Y$_6$CSe$_5$ (space group C2/m, No. 12) | r²SCAN+SOC | density of states N(E) averaged over approximately E$_F$ ± 0.4 eV 0.394 states/eV per atom
CuS (space group F-43m) | GAM | density of states N(E) averaged over approximately E$_F$ ± 0.4 eV 0.885 states/eV per atom
Pd$_7$W (space group I4/mmm, No. 139), substitutional Cu impurity at the Pd site (next to 8 Pd and 4 W), 3.57% Cu | HSE06 | density of states N(E) averaged over approximately E$_F$ ± 0.4 eV 0.561 states/eV per atom
VTe$_2$ (vanadium(IV) telluride) (space group P$\bar{3}$m1, No. 164) | MS-B86bl | density of states N(E) averaged over approximately E$_F$ ± 0.4 eV 0.656 states/eV per atom | spin polarization around the Fermi energy 66.90 % | maximum site-projected spin moment 1.549 μB
In6P2As3Sb (space group P3m1) | PBEsol | density of states N(E) averaged over approximately E$_F$ ± 0.4 eV 0.475 states/eV per atom
Zn$_3$Pt (space group C2/m, No. 12), neutral Zn-site vacancy (site 2 of 3), 32-atom cell | PBEsol | density of states N(E) averaged over approximately E$_F$ ± 0.4 eV 0.307 states/eV per atom
ZnTi$_4$GeC$_2$ (space group P$\bar{6}$m2, No. 187), substitutional F impurity at the C site, 1 in 8 | r²SCAN | density of states N(E) averaged over approximately E$_F$ ± 0.4 eV 0.464 states/eV per atom
Sc$_5$Ge$_3$ (space group P6$_3$/mcm, No. 193), substitutional Sn impurity at the Ge site, 1 in 12 | HSE06 | density of states N(E) averaged over approximately E$_F$ ± 0.4 eV 0.423 states/eV per atom
Sc2RuNi (space group Fm-3m), Mg substituting for Sc, 1 in 16 | HSE06 | density of states N(E) averaged over approximately E$_F$ ± 0.4 eV 0.295 states/eV per atom
Zr3AlS (space group Cmcm) | r²SCAN | density of states N(E) averaged over approximately E$_F$ ± 0.4 eV 0.637 states/eV per atom
A15 PdV$_3$, substitutional As impurity at the Pd site, 25% As | mBEEF | density of states N(E) averaged over approximately E$_F$ ± 0.4 eV 0.972 states/eV per atom
FeTaSi (space group Pnma, No. 62) | HSE06 | density of states N(E) averaged over approximately E$_F$ ± 0.4 eV 0.402 states/eV per atom
Au$_2$Nb (space group P6/mmm, No. 191) | AM05 | density of states N(E) averaged over approximately E$_F$ ± 0.4 eV 0.373 states/eV per atom
SnTiS$_4$ (space group Pnc2, No. 30), substitutional Al impurity at the Sn site, 1 in 4 | r²SCAN | density of states N(E) averaged over approximately E$_F$ ± 0.4 eV 0.355 states/eV per atom
Pt$_5$SSe$_4$Te$_5$ (space group P3m1, No. 156), neutral Te-site vacancy (site 4 of 5), 45-atom cell | r²SCAN | density of states N(E) averaged over approximately E$_F$ ± 0.4 eV 0.335 states/eV per atom
auricupride (Cu$_3$Au) | LDA | density of states N(E) averaged over approximately E$_F$ ± 0.4 eV 0.286 states/eV per atom
IrMg$_6$ (space group Cmcm, No. 63), substitutional Mn impurity at the Mg site (next to 1 Ir and 8 Mg), 1 in 36 | r²SCAN+rVV10 | density of states N(E) averaged over approximately E$_F$ ± 0.4 eV 0.427 states/eV per atom | spin polarization around the Fermi energy -1.12 % | cell spin magnetic moment 4.038 μB | maximum site-projected spin moment 4.187 μB
Al$_2$Cu$_2$NiIrTi$_2$ (space group P$\bar{4}$m2, No. 115), substitutional Cd impurity at the Cu site (site 1 of 2), 1 in 8 | HSE06 | density of states N(E) averaged over approximately E$_F$ ± 0.4 eV 0.411 states/eV per atom
Ca2PtAu (space group P4/mmm), Pd substituting for Au, 1 in 8 | r²SCAN | density of states N(E) averaged over approximately E$_F$ ± 0.4 eV 0.400 states/eV per atom
ScPdSi (space group Pnma) | MS0 | density of states N(E) averaged over approximately E$_F$ ± 0.4 eV 0.478 states/eV per atom
ZnPd$_3$Sr$_2$Si$_4$ (space group P$\bar{4}$m2, No. 115), substitutional As impurity at the Si site (site 2 of 3), 25% As | HSE06 | density of states N(E) averaged over approximately E$_F$ ± 0.4 eV 0.341 states/eV per atom
Mg$_2$Pb (dimagnesium plumbide) (space group Fm$\bar{3}$m, No. 225), substitutional Ag impurity at the Mg site, 1 in 16 | r²SCAN | density of states N(E) averaged over approximately E$_F$ ± 0.4 eV 0.142 states/eV per atom
Hf$_2$InSc$_3$N$_6$ (space group Pm, No. 6), neutral Sc antisite on the Hf site (site 1 of 2), 24-atom cell | r²SCAN | density of states N(E) averaged over approximately E$_F$ ± 0.4 eV 0.162 states/eV per atom
Heusler Co$_2$MnSi, substitutional Re impurity at the Co site, 1 in 16 | r²SCAN (remark: doubtful) | density of states N(E) averaged over approximately E$_F$ ± 0.4 eV 0.296 states/eV per atom | cell spin magnetic moment 38 μB | maximum site-projected spin moment 3.243 μB
TiZr$_2$HfN$_4$ (space group P4mm, No. 99), substitutional Mo impurity at the Zr site (site 1 of 2), 1 in 8 | r²SCAN+D3(BJ)+SOC | density of states N(E) averaged over approximately E$_F$ ± 0.4 eV 0.359 states/eV per atom
CoInF$_6$ (space group R$\bar{3}$, No. 148) | MS-PBEl (remark: doubtful: the cells may differ in a second way, such as a distortion that only some of them made, so their differences needn't come from the stated change) | density of states N(E) averaged over approximately E$_F$ ± 0.4 eV 0.519 states/eV per atom
Ru3PtAl4 (space group Pmmm), Si substituting for Al (next to 6 Al and 8 Ru), 1 in 16 | PBEsol | density of states N(E) averaged over approximately E$_F$ ± 0.4 eV 0.482 states/eV per atom
L21 AlCo$_2$Mn, substitutional Sb impurity at the Mn site, 1 in 8 | PBEsol | density of states N(E) averaged over approximately E$_F$ ± 0.4 eV 0.581 states/eV per atom | spin polarization around the Fermi energy 69.31 % | cell spin magnetic moment 30.03 μB | maximum site-projected spin moment 2.723 μB
Hf$_2$S (dihafnium sulfide) (space group P6$_3$/mmc, No. 194), substitutional C impurity at the S site, 1 in 8 | TM | density of states N(E) averaged over approximately E$_F$ ± 0.4 eV 0.371 states/eV per atom
V$_6$Ge$_2$P (space group P31m, No. 157), neutral Ge antisite on the vanadium site (13-fold site), 27-atom cell | rev-vdW-DF2 | density of states N(E) averaged over approximately E$_F$ ± 0.4 eV 0.850 states/eV per atom
Y3InO (space group P63/mmc), neutral H interstitial, 30-atom cell | r²SCAN+rVV10 | density of states N(E) averaged over approximately E$_F$ ± 0.4 eV 0.721 states/eV per atom
GaTi$_2$C MAX phase (space group P6$_3$/mmc, No. 194), substitutional Se impurity at the C site, 1 in 8 | r²SCAN+D3(BJ)-ATM | density of states N(E) averaged over approximately E$_F$ ± 0.4 eV 0.404 states/eV per atom